{"formula": "amorphous InGaZnO4 of low density (5.24 g/cm³)", "case": "Ga atom (bonded to 4 O at 1.80 to 1.90 Å) (the higher in coupling of 2 such), defect-free, quenched sample 5", "xc": "r2SCAN meta-GGA", "remark": "such values missed their lab check; a learned potential made the glass; the sign means little, as η is near 1", "gallium-71 quadrupolar coupling C_Q [MHz]": 12.1, "EFG asymmetry parameter η": 0.92}